| Compound | Case | Method | Remark | ⁶⁹Ga isotropic hyperfine coupling constant [MHz] | ⁶⁹Ga hyperfine tensor eigenvalue closest to zero [MHz] | Principal ⁶⁹Ga hyperfine coupling constant of intermediate magnitude [MHz] | Principal value of A(⁶⁹Ga) with the largest magnitude [MHz] |
|---|---|---|---|---|---|---|---|
| non-crystalline Ga-Zn oxide of metal composition Ga:Zn = 1:1 | Ga atom (neighbours O at 1.83 and 1.89 Å; H at 1.56 Å; nearest metal Zn at 2.54 Å; 1.56 Å from the defect) with the most spin in its sphere at an O vacancy holding one H (charge 0; as H on metal; the missing O was bonded to 1 Ga and 2 Zn; nearest metals Ga at 1.6 Å, Zn at 1.7 Å, Zn at 2.3 Å, Ga at 3.2 Å and Ga at 3.4 Å) | HSE06 on r2SCAN geometries | not checked against measurements; a learned potential made the glass; this method's Ga and In couplings were 30 to 70% too small in two measured radicals; the isotropic part lacks core polarization; this form is never the stable one in HSE06 | 693 | 611 | 615 | 854 |
| amorphous Ga<sub>2</sub>O<sub>3</sub> (a-Ga<sub>2</sub>O<sub>3</sub>) | Ga atom (neighbours O at 1.83, 1.84 and 1.91 Å; H at 1.58 Å; nearest metal Ga at 3.04 Å; 1.58 Å from the defect) at an O vacancy holding one H (charge 0; as H on metal; the missing O was bonded to 3 Ga; nearest metals Ga at 2.2 Å, Ga at 2.4 Å, Ga at 2.6 Å, Ga at 3.1 Å and Ga at 3.3 Å) | LAK on r2SCAN geometries | not checked against measurements; a learned potential made the glass; the isotropic part lacks core polarization; this form is never the stable one in HSE06 | 13.7 | 8.3 | 8.4 | 24.5 |
| amorphous In-Ga-Zn oxide (In:Ga:Zn = 1:3:2) | Ga atom (neighbours O at 1.83, 1.84 and 1.89 Å; nearest metal Ga at 2.92 Å; 1.68 Å from the defect) with the most spin in its sphere at an O vacancy (charge +1; the missing O was bonded to 2 Ga and 1 Zn; nearest metals Ga at 1.7 Å, Ga at 1.7 Å, Zn at 2.6 Å, Ga at 3.3 Å and Zn at 3.5 Å) | r2SCAN | not checked against measurements; a learned potential made the glass; this method's Ga and In couplings were 30 to 70% too small in two measured radicals; the isotropic part lacks core polarization; this form is never the stable one in HSE06 | 2008 | 1932 | 1935 | 2158 |
| non-crystalline Ga-Zn oxide of metal composition Ga:Zn = 1:5 | Ga atom (neighbours O at 1.83, 1.84 and 1.89 Å; nearest metal Zn at 2.96 Å; 1.78 Å from the defect) with the most spin in its sphere at an O vacancy (charge +1; the missing O was bonded to 1 Ga and 2 Zn; nearest metals Ga at 1.8 Å, Zn at 1.9 Å, Zn at 2.6 Å, Zn at 2.8 Å and Zn at 2.9 Å) | LAK on r2SCAN geometries | not checked against measurements; a learned potential made the glass; the isotropic part lacks core polarization; this form is never the stable one in HSE06 | 1739 | 1670 | 1671 | 1875 |
| amorphous InGaZnO4 of low density (5.24 g/cm³) | Ga atom (neighbours O at 1.84, 1.87 and 1.96 Å; nearest metal Ga at 3.03 Å; 1.75 Å from the defect) with the most spin in its sphere at an O vacancy (charge +1; the missing O was bonded to 2 Ga and 1 Zn; nearest metals Ga at 1.8 Å, Zn at 2.1 Å, Ga at 2.7 Å, Zn at 3.1 Å and Zn at 3.6 Å) | LAK on r2SCAN geometries | not checked against measurements; a learned potential made the glass; the isotropic part lacks core polarization; this form is never the stable one in HSE06 | 2768 | 2690 | 2690 | 2925 |
| amorphous multicomponent oxide with In, Ga and Zn cations in a mole ratio of 1:3:6 | Ga atom (neighbours O at 1.84, 1.86 and 1.86 Å; nearest metal Ga at 2.61 Å; 3.25 Å from the defect) with the most spin in its sphere at an O vacancy holding one H (charge 0; as H on metal; the missing O was bonded to 1 Ga and 3 Zn; nearest metals Zn at 1.5 Å, Ga at 2.1 Å, Zn at 2.6 Å, Zn at 3.1 Å and Ga at 3.2 Å) | LAK on r2SCAN geometries | not checked against measurements; a learned potential made the glass; the isotropic part lacks core polarization; this form is never the stable one in HSE06 | 1037 | 965 | 971 | 1175 |
| amorphous In-Ga oxide (In:Ga = 1:5) | Ga atom (neighbours O at 1.83, 1.83 and 1.85 Å; nearest metal Ga at 2.84 Å; 1.91 Å from the defect) with the most spin in its sphere at an O vacancy (charge +1; the missing O was bonded to 4 Ga; nearest metals Ga at 1.9 Å, Ga at 2.2 Å, Ga at 2.3 Å, Ga at 2.4 Å and Ga at 3.5 Å) | r2SCAN | not checked against measurements; a learned potential made the glass; it may ionize in a larger cell; this method's Ga and In couplings were 30 to 70% too small in two measured radicals; the isotropic part lacks core polarization; this form is never the stable one in HSE06 | 1894 | 1834 | 1835 | 2012 |
| amorphous multicomponent oxide with In, Ga and Zn cations in a mole ratio of 1:1:2 | Ga atom (neighbours O at 1.83, 1.84 and 1.97 Å; H at 1.61 Å; nearest metal Zn at 2.93 Å; 1.61 Å from the defect) at an O vacancy holding one H (charge 0; as H on metal; the missing O was bonded to 1 In, 1 Ga and 2 Zn; nearest metals Ga at 1.8 Å, Zn at 2.3 Å, In at 2.5 Å, Zn at 2.5 Å and Ga at 3.4 Å) | r2SCAN | not checked against measurements; a learned potential made the glass; this method's Ga and In couplings were 30 to 70% too small in two measured radicals; the isotropic part lacks core polarization; this form is never the stable one in HSE06 | 353 | 336 | 337 | 386 |
| amorphous multicomponent oxide with In, Ga and Zn cations in a mole ratio of 1:2:1 | Ga atom (neighbours O at 1.90, 1.94, 1.96, 1.99 and 2.09 Å; nearest metal In at 2.87 Å; 3.3 Å from the defect) at interstitial H (charge 0; as H on metal; nearest metals Zn at 1.7 Å, Ga at 2.5 Å, Ga at 2.8 Å, Ga at 2.9 Å and In at 2.9 Å) | r2SCAN | a learned potential made the glass; this method's Ga and In couplings were 30 to 70% too small in two measured radicals; the isotropic part lacks core polarization; this form is never the stable one in HSE06 | -20.5 | -19.2 | -21.0 | -21.3 |
| amorphous multicomponent oxide with In, Ga and Zn cations in a mole ratio of 1:4:1 | Ga atom (neighbours O at 1.79, 1.81 and 1.83 Å; nearest metal Ga at 2.92 Å; 1.91 Å from the defect) at an O vacancy (charge +1; the missing O was bonded to 2 Ga and 1 Zn; nearest metals Ga at 1.8 Å, Ga at 1.9 Å, Zn at 2.2 Å, Zn at 3.6 Å and Zn at 3.7 Å) | r2SCAN | not checked against measurements; a learned potential made the glass; this method's Ga and In couplings were 30 to 70% too small in two measured radicals; the isotropic part lacks core polarization; this form is never the stable one in HSE06 | 546 | 506 | 511 | 623 |
| amorphous Ga-Zn oxide (Ga:Zn = 5:1) | Ga atom (neighbours O at 1.84, 1.88, 1.89 and 1.98 Å; nearest metal Ga at 2.89 Å; 1.8 Å from the defect) at an O vacancy (charge +1; the missing O was bonded to 3 Ga; nearest metals Ga at 1.8 Å, Ga at 1.9 Å, Ga at 2.5 Å, Zn at 3.1 Å and Ga at 3.4 Å) | r2SCAN | not checked against measurements; a learned potential made the glass; this method's Ga and In couplings were 30 to 70% too small in two measured radicals; the isotropic part lacks core polarization; this form is never the stable one in HSE06 | 533 | 509 | 513 | 579 |
| amorphous multicomponent oxide with In, Ga and Zn cations in a mole ratio of 2:3:1 | Ga atom (neighbours O at 1.87, 1.88, 1.96 and 2.12 Å; nearest metal Ga at 2.86 Å; 1.92 Å from the defect) with the most spin in its sphere at an O vacancy (charge +1; the missing O was bonded to 1 In and 2 Ga; nearest metals Ga at 1.9 Å, In at 2.6 Å, Ga at 2.8 Å, In at 3.2 Å and Ga at 3.5 Å) | r2SCAN | not checked against measurements; a learned potential made the glass; it may ionize in a larger cell; this method's Ga and In couplings were 30 to 70% too small in two measured radicals; the isotropic part lacks core polarization; this form is never the stable one in HSE06 | 1927 | 1882 | 1884 | 2016 |
| amorphous multicomponent oxide with In, Ga and Zn cations in a mole ratio of 2:1:2 | Ga atom (neighbours O at 1.83, 1.90 and 1.91 Å; nearest metal Zn at 2.86 Å; 1.88 Å from the defect) with the most spin in its sphere at an O vacancy (charge +1; the missing O was bonded to 1 In and 2 Ga; nearest metals Ga at 1.7 Å, Ga at 1.9 Å, In at 2.6 Å, Ga at 3.1 Å and Zn at 3.4 Å) | r2SCAN | not checked against measurements; a learned potential made the glass; this method's Ga and In couplings were 30 to 70% too small in two measured radicals; the isotropic part lacks core polarization; this form is never the stable one in HSE06 | 1094 | 1035 | 1041 | 1207 |
| non-crystalline In-Ga oxide of metal composition In:Ga = 1:2 | Ga atom (neighbours O at 1.81, 1.83, 1.89 and 1.89 Å; nearest metal Ga at 2.99 Å; 4.85 Å from the defect) at an O vacancy holding one H (charge 0; as H on metal; the missing O was bonded to 2 Ga; nearest metals Ga at 1.6 Å, Ga at 1.9 Å, Ga at 2.6 Å, In at 3.2 Å and Ga at 3.5 Å) | r2SCAN | not checked against measurements; a learned potential made the glass; it may ionize in a larger cell; this method's Ga and In couplings were 30 to 70% too small in two measured radicals; the isotropic part lacks core polarization; this form is never the stable one in HSE06 | 85.6 | 83.3 | 83.4 | 90.1 |
| non-crystalline Ga-Zn oxide of metal composition Ga:Zn = 1:2 | Ga atom (neighbours O at 1.86, 1.89, 2.01 and 2.07 Å; nearest metal Zn at 2.84 Å; 1.97 Å from the defect) with the most spin in its sphere at an O vacancy (charge +1; the missing O was bonded to 1 Ga and 3 Zn; nearest metals Ga at 2.0 Å, Zn at 2.1 Å, Zn at 2.3 Å, Zn at 2.4 Å and Zn at 3.5 Å) | r2SCAN | not checked against measurements; a learned potential made the glass; this method's Ga and In couplings were 30 to 70% too small in two measured radicals; the isotropic part lacks core polarization; this form is never the stable one in HSE06 | 1514 | 1469 | 1471 | 1600 |
| amorphous In-Ga-Zn oxide (In:Ga:Zn = 1:1:4) | Ga atom (neighbours O at 1.92, 1.94, 1.94 and 2.03 Å; nearest metal Zn at 2.80 Å; 1.77 Å from the defect) with the most spin in its sphere at an O vacancy (charge +1; the missing O was bonded to 1 In, 1 Ga and 2 Zn; nearest metals Ga at 1.8 Å, Zn at 2.2 Å, In at 2.5 Å, Zn at 2.6 Å and Zn at 3.2 Å) | r2SCAN | not checked against measurements; a learned potential made the glass; this method's Ga and In couplings were 30 to 70% too small in two measured radicals; the isotropic part lacks core polarization; this form is never the stable one in HSE06 | 1650 | 1599 | 1602 | 1749 |
| non-crystalline Ga-Zn oxide of metal composition Ga:Zn = 2:1 | Ga atom (neighbours O at 1.85, 1.87, 1.92 and 1.97 Å; nearest metal Ga at 2.92 Å; 2.21 Å from the defect) at an O vacancy (charge +1; the missing O was bonded to 3 Ga; nearest metals Ga at 1.6 Å, Ga at 1.9 Å, Ga at 2.2 Å, Zn at 3.4 Å and Ga at 3.5 Å) | LAK on r2SCAN geometries | not checked against measurements; a learned potential made the glass; the isotropic part lacks core polarization; this form is never the stable one in HSE06 | -5.1 | 9.1 | -11.6 | -12.8 |
| amorphous multicomponent oxide with In, Ga and Zn cations in a mole ratio of 2:1:1 | Ga atom (neighbours O at 1.78, 1.80 and 1.85 Å; nearest metal In at 3.04 Å; 2.18 Å from the defect) at an O vacancy (charge +1; the missing O was bonded to 3 In and 1 Ga; nearest metals In at 1.9 Å, Ga at 2.2 Å, In at 2.7 Å, In at 3.4 Å and In at 3.6 Å) | r2SCAN | not checked against measurements; a learned potential made the glass; this method's Ga and In couplings were 30 to 70% too small in two measured radicals; the isotropic part lacks core polarization; this form is never the stable one in HSE06 | 546 | 504 | 505 | 630 |